Calculated properties

bare β-Si3N4(0001), reaction H2O → OH* + H* (dissociative adsorption), 1.50 nm² cell by HSE06-D3(BJ)//r2SCAN+rVV10 → theoretical gap of the thin slab with its surface states (before the step) 3.77 eV, highest occupied level of the slab (before the step, relative to vacuum) -6.76 eV, lowest unoccupied level of the slab (before the step, relative to vacuum) -2.99 eV
α-cristobalite SiO2(101) with 4.9 single silanols per nm², reaction O-SiH2(NHtBu)* + iPrOH → O-SiH2(OiPr)* + tBuNH2 (co-reactant's ligand exchange; following O-H* + SiH2(NHtBu)2 → O-SiH2(NHtBu)* + tBuNH2; the grafted Si is bonded to one O of the surface), 1.63 nm² cell by HSE06-D3(BJ)//r2SCAN+rVV10 → theoretical gap of the thin slab with its surface states (before the step) 6.12 eV, highest occupied level of the slab (before the step, relative to vacuum) -7.12 eV, lowest unoccupied level of the slab (before the step, relative to vacuum) -1.00 eV, theoretical gap of the thin slab with its surface states (at the transition state) 6.39 eV, theoretical gap of the thin slab with its surface states (after the step, with any gaseous product gone) 7.35 eV, highest occupied level of the slab (after the step, with any gaseous product gone, relative to vacuum) -8.20 eV